Calculated properties

When an In atom (bonded to 5 O and 1 H; to 6 O without the defect; 2.19 Å from the defect) at interstitial H (charge -1; as H on metal; nearest metals In at 1.9 Å, In at 2.2 Å, Ga at 2.6 Å, Ga at 2.6 Å and Zn at 2.8 Å) in a-InGaZnO4 is calculated with r2SCAN (remark: not checked against measurements; a learned potential made the glass; usually not the lowest form at this charge; without the cell's charged background, about 0.2 eV higher per unit of positive charge; with the core hole its sign may differ), the initial-state contribution to the In 1s binding energy shift from the average over In atoms in the defect-free film is 0.16 eV and the In 1s BE shift (initial state only, same atom, defective minus pristine) is 0.14 eV.